Si/Ti-terminated C54-TiSi2(131) with one Si atom 2.8 Å below the surface replaced by Sb, c > b > a cell setting
functional: rev-vdW-DF2
remark: this method missed its lab check on pure metals
E_form(Sb_Si) with respect to SbH3(g) − 3/2 H2(g) and solid Si: -0.34 eV
seg. energy (ref. like site at depth 4.6 Å, negative favors this site): 0.07 eV